HSE run on (10-10) Ge3Y2Zn6 surface (P-62m), 19.4-Å-thick slab finished: workfunction = 3.75 eV
HSE run on (11-20) C2Sb2Ti3V surface (P3m1), 8.0-Å-thick slab finished: workfunction = 4.15 eV
HSE run on (101) Ta4TiW5 surface (P4/mmm), 9.4-Å-thick slab finished: workfunction = 3.90 eV
HSE12s run on (110) Au2Ge2Sr surface (P4/nmm), 8.9-Å-thick slab finished: workfunction = 3.92 eV
r²SCAN run on PtScSn, (110) surface slab, t ≈ 9 Å, outermost Pt atoms replaced with Au finished: workfunction = 4.28 eV
GGA-PBEsol run on (100) CuP2Pd7 surface (I4/mmm), 7.8-Å-thick slab finished: workfunction = 4.80 eV
r²SCAN run on (010) AlLa2Si surface (Amm2), 11.2-Å-thick slab finished: workfunction = 3.13 eV
r2SCAN+D3(BJ) run on (101) Mg4NbRh5 surface (P4/mmm), 12.2-Å-thick slab finished: workfunction = 3.74 eV
AM05 run on Y2CoAl4Ge2, (001) film, about 10 Å thick (on the ordered crystal's own axes) finished: workfunction = 2.27 eV
r²SCAN run on (10-10) MgPtSc surface (P-62m), 6.1-Å-thick slab finished: workfunction = 3.55 eV
HSE run on (101) Sc5Si3 surface (I4/mcm), 11.9-Å-thick slab finished: workfunction = 3.43 eV
TM run on (110) AgAl2Ni surface (P4/mmm), 10.2-Å-thick slab finished: workfunction = 4.66 eV
HSE run on NiAs-type CoS (P63/mmc), (10-10) surface, 8.6 Å film finished: workfunction = 5.20 eV; vs measured: CoS (P63/mmc): work function = 4.21 eV (powder, UPS)
r²SCAN run on (101) Al3Ru2 surface (I4/mmm), 9.0-Å-thick slab finished: workfunction = 3.89 eV
GGA-PBEsol run on (110) SnTaTi2 surface (P4/mmm), 7.2-Å-thick slab finished: workfunction = 4.50 eV
HISS run on Ti6CO2 (Pnnm), (001) surface, 4.4 Å film finished: workfunction = 3.29 eV
r²SCAN run on AlNiRhY2, (100) surface slab, about 8 Å thick, orientation given in the ordered crystal's axes, with gallium in place of the outermost aluminum finished: workfunction = 3.47 eV
GGA-PBEsol run on AlMoTi2, (110) surface slab, t ≈ 14 Å, outermost Ti atoms replaced with W finished: workfunction = 4.99 eV
vdW-DF3-opt1 run on NbRhPtCu (I-4m2), (100) surface, 5.9 Å film finished: workfunction = 4.89 eV
GGA-PBEsol run on (010) ordered Ga0.5Al0.5As0.5Sb0.5 surface (Cm), 10.6-Å-thick slab finished: workfunction = 4.42 eV
r²SCAN run on (001) BaGePd surface (P213), 10.1-Å-thick slab finished: workfunction = 2.99 eV
HISS run on (100) Pt5W surface (Cmmm), 3.9-Å-thick slab finished: workfunction = 5.50 eV
GGA-PBEsol run on (100) Ag2Pd5Zr surface (I4/mmm), 6.0-Å-thick slab finished: workfunction = 4.67 eV
GGA-PBEsol run on (010) Sc6SeTe2 surface (C2/m), 3.8-Å-thick slab finished: workfunction = 3.16 eV
HSE06+D3(BJ) run on MoNbS4 (Pmmn), atomically thin sheet, number of layers: 2 finished: workfunction = 6.29 eV
r²SCAN run on GeSbTe3, S substituting for Te (next to 1 Ge and 2 Sb) in a sheet, 4.17% S (remark: doubtful) finished: workfunction = 5.07 eV
r²SCAN run on (110) AlTaTiW surface (P4mm), 4.6-Å-thick slab finished: workfunction = 4.92 eV
GGA-PBEsol run on In2GaTe3 (I4/mmm), (110) surface, 12.1 Å film finished: workfunction = 4.45 eV
PBEsol+D3(BJ) run on (10-10) GaMg2 surface (P-62m), 14.0-Å-thick slab finished: workfunction = 3.50 eV
LDA run on (001) CSb2Ti4 surface (I4/mmm), 21.0-Å-thick slab finished: workfunction = 3.98 eV
r2SCAN+SOC run on (100) AlPt5Zn2 surface (Pbam), 10.8-Å-thick slab finished: workfunction = 4.91 eV
BEEF-vdW run on Fe5AlSi4 (P4/mmm), (101) surface, 10.8 Å film finished: workfunction = 4.65 eV